Calculated properties

At the r2SCAN level, LaCuAs2 [P4/nmm, No. 129] shows an average interband dielectric loss factor ε″ over the 800–2500 nm band of 11. According to r2SCAN, VMoAl [Cmcm, No. 63] has an average interband dielectric loss factor ε″ over the 800–2500 nm band of 39. According to r2SCAN, Sc2Zn6Ge3 [P-62m] has an average interband dielectric loss factor ε″ over the 800–2500 nm band of 24. According to r2SCAN, Hf2PdGe2 [C2/m] has an average interband dielectric loss factor ε″ over the 800–2500 nm band of 30. According to r2SCAN, Sc3Rh2Si3 [Cmcm, No. 63] has an average interband dielectric loss factor ε″ over the 800–2500 nm band of 29. According to r2SCAN, Hf2InN [P63/mmc, No. 194] has an average interband dielectric loss factor ε″ over the 800–2500 nm band of 24. According to r2SCAN, Au6ZnIn [Fmmm, No. 69] has an average interband dielectric loss factor ε″ over the 800–2500 nm band of 28. At the r2SCAN level, Mg3Ru5P4 [Pm, No. 6] shows an average interband dielectric loss factor ε″ over the 800–2500 nm band of 30. At the r2SCAN level, CaIrP [Pmc21, No. 26] shows an average interband dielectric loss factor ε″ over the 800–2500 nm band of 19. At the r2SCAN level, Pt3InB [R-3m] shows an average interband dielectric loss factor ε″ over the 800–2500 nm band of 32. At the r2SCAN level, Hf5Ru4Cu [P4/mmm] shows an average interband dielectric loss factor ε″ over the 800–2500 nm band of 27. According to r2SCAN, Ta3Se4 [P63/m, No. 176] has an average interband dielectric loss factor ε″ over the 800–2500 nm band of 5.4. According to r2SCAN, FrAuTl2 [Cmcm, No. 63] has an average interband dielectric loss factor ε″ over the 800–2500 nm band of 15. According to r2SCAN, CaMg5Au6 [P2/m, No. 10] has an average interband dielectric loss factor ε″ over the 800–2500 nm band of 44. According to r2SCAN+rVV10, ikunolite (Bi4S3) [R-3m, No. 166] has an average interband dielectric loss factor ε″ over the 800–2500 nm band of 16. According to r2SCAN, ScTi2Co2 [P4/mbm, No. 127] has an average interband dielectric loss factor ε″ over the 800–2500 nm band of 39. According to r2SCAN, Nb2WRh9 [P4/mmm] has an average interband dielectric loss factor ε″ over the 800–2500 nm band of 39. According to r2SCAN, Cu6Au2Al [C2/m, No. 12] has an average interband dielectric loss factor ε″ over the 800–2500 nm band of 32. At the r2SCAN level, Ti2Pd5Cu [I4/mmm, No. 139] shows an average interband dielectric loss factor ε″ over the 800–2500 nm band of 29. According to r2SCAN, ScRhAl5 [P4/mmm] has an average interband dielectric loss factor ε″ over the 800–2500 nm band of 19. At the r2SCAN level, YAmN2 [R-3m, No. 166] shows an average interband dielectric loss factor ε″ over the 800–2500 nm band of 10. At the r2SCAN level, ZrTiCo [P4/nmm, No. 129] shows an average interband dielectric loss factor ε″ over the 800–2500 nm band of 21. At the r2SCAN level, Ba4Ge5Si2 [P2/m, No. 10] shows an average interband dielectric loss factor ε″ over the 800–2500 nm band of 27. According to r2SCAN, LaRh2Ga [R-3m, No. 166] has an average interband dielectric loss factor ε″ over the 800–2500 nm band of 37.